Calculated properties

With DFT (r2SCAN), we obtain for BaSrIrGa (space group R3m) a volume of 35.1 Å³ per atom.